First-principles data

optB86b-vdW gives a 2D form of WNbS4 (No. 8) (1-layer) (remark: doubtful: it includes the strain energy of another functional's geometry) a formation enthalpy of -1.02 eV/atom.

PBE+D3(BJ) gives BiSbTe3 (No. 160) a formation enthalpy of -0.17 eV/atom.

r²SCAN gives LaTi3Si4 (Pm) a formation enthalpy of -0.55 eV/atom.

GGA-PBEsol gives NbYBa2O6 (No. 225) a formation enthalpy of -3.19 eV/atom.

GGA-PBE gives antifluorite Be2B a formation enthalpy of 0.05 eV/atom. Experimentally, it has a formation enthalpy of -16.7 kcal/mol (298 K).

r²SCAN gives a 2D form of LaCeTe6 (No. 38) (1-layer) (remark: doubtful: it includes the strain energy of another functional's geometry) a formation enthalpy of -1.18 eV/atom.

AM05 gives VZr2NbO8 (I-4) (remark: doubtful: it includes the strain energy of another functional's geometry) a formation enthalpy of -3.06 eV/atom.

PET-MAD-S 1.6 (machine-learned potential) gives Al8C3Ge3 (No. 8) a formation enthalpy of 0.07 eV/atom.